K₄H₂ClBr in P2/m, #10; HSE06 hybrid DFT; theoretical energy band gap: 4.63 eV
HfSnTiSe₆ in Cm, #8; r2SCAN+rVV10 (remark: doubtful: it includes the strain energy of another functional's geometry); mixing enthalpy with respect to C2/m Hf₂TiSe₆ and C2/m Sn₂TiSe₆: 10.06 meV per atom